First-principles data

| Compound | System | Method | Remark | Result |
|---|---|---|---|---|
| amorphous SiO2 with 4.1 Si-CH3 per nm² | etch step (*O)3Si(CH3) + HF(g) → (*O)2SiF(CH3) + *OH (HF breaking the Si-O back bond), at the Si that starts bonded to O at 1.61, O at 1.64, O at 1.66 and C at 1.84 Å, whose 1.66 Å bond breaks, 1.45 nm² cell | HSE06-D3(BJ)//r²SCAN+rVV10 | may include the release of crowding strain; one patch of a glass that a learned potential made; one site of one small amorphous model | calculated electronic gap of the thin slab model with surface-bound products, counting surface states 6.91 eV |
| Si(100)(2×1) with two Br atoms per dimer (one on each Si) | etch step (*Si)2(*SiBr)SiBr + H2O(g) → (*Si)2SiBr(OH) + *SiHBr (H2O breaking the Si-Si dimer bond), lateral cell size: 1.18 nm² | HSE06-D3(BJ)//r²SCAN+rVV10 | its k-points omit Γ, so the gap may be too wide | calculated gap between the highest occupied and lowest unoccupied levels of the thin slab before reaction, including surface states 1.93 eV; E_HOMO − E_vac of the slab before reaction -6.26 eV; lowest unoccupied level of the slab relative to the vacuum level before reaction -4.33 eV; calculated HOMO–LUMO gap of the thin slab at the transition state, including surface states 1.88 eV; calculated electronic gap of the thin slab model with surface-bound products, counting surface states 1.96 eV |
| amorphous Si3N4 slab bearing 4.3 NH2 and 4.3 NH per square nanometer of surface | etch step (*N)3Si(NH2) + HF(g) → (*N)2SiF(NH2) + *NH (HF breaking the Si-N back bond, with a neighbouring group of the surface as the proton's relay), surface Si with pre-reaction bonds to N of 1.72, 1.75, 1.77 and 1.77 Å, of which the 1.77 Å one breaks, lateral cell area 1.16 nm² | HSE06-D3(BJ)//r²SCAN+rVV10 | its edge-sharing tetrahedra may be unusually reactive; one patch of a glass that a learned potential made; one site of one small amorphous model; the surface is metastable, as it has a lower form | calculated electronic gap of the thin slab model with surface-bound products, counting surface states 4.51 eV |
| (2×1) Si0.5Ge0.5(100) with one hydrogen atom chemisorbed on each atom of the surface dimers | etch step (*Ge)2(*SiH)GeH + Br(g) → (*Ge)2(*SiH)Ge• + HBr(g) (Br• taking H), lateral cell size: 1.22 nm² | HSE06-D3(BJ)//r²SCAN+rVV10 | its k-points omit Γ, so the gap may be too wide; one random arrangement of the alloy | calculated gap between the highest occupied and lowest unoccupied levels of the thin slab before reaction, including surface states 2.07 eV; E_HOMO − E_vac of the slab before reaction -5.27 eV; lowest unoccupied level of the slab relative to the vacuum level before reaction -3.20 eV; calculated thin-slab band gap including surface states after the reaction step and removal of any gaseous product 1.23 eV; highest occupied energy level of the slab relative to vacuum after the reaction step and removal of any gaseous product -5.14 eV; bottom of the slab's unoccupied states relative to vacuum at the end of the step, with any evolved gas removed -3.91 eV |
| amorphous Si2N2O surface with 1.7 NH2/nm², 3.4 OH/nm² and 3.4 NH/nm² | etch step (*NH)2(*O)SiF + HF(g) → (*NH)(*O)SiF2 + *NH2 (HF breaking the Si-N back bond), on the Si atom starting with Si–F (1.59 Å), Si–O (1.64 Å) and Si–N (1.69, 1.71 Å) bonds, rupture of the 1.71 Å bond, 1.18 nm² per cell | r²SCAN+rVV10 | one patch of a glass that a learned potential made; one site of one small amorphous model; the surface is metastable, as it has a lower form | calculated gap between the highest occupied and lowest unoccupied levels of the thin slab before reaction, including surface states 4.44 eV; calculated HOMO–LUMO gap of the thin slab at the transition state, including surface states 4.46 eV |
| Ge(100)(2×1) with two Br atoms per dimer (one on each Ge) | etch step (*Ge)2(*GeBr)GeBr + HBr(g) → (*Ge)(*GeBr)GeBr2 + *GeH (HBr breaking the Ge-Ge back bond), lateral cell size: 1.28 nm² | HSE06-D3(BJ)//r²SCAN+rVV10 | its k-points omit Γ, so the gap may be too wide | calculated gap between the highest occupied and lowest unoccupied levels of the thin slab before reaction, including surface states 1.64 eV; E_HOMO − E_vac of the slab before reaction -6.30 eV; lowest unoccupied level of the slab relative to the vacuum level before reaction -4.66 eV; calculated HOMO–LUMO gap of the thin slab at the transition state, including surface states 1.51 eV; calculated electronic gap of the thin slab model with surface-bound products, counting surface states 1.60 eV |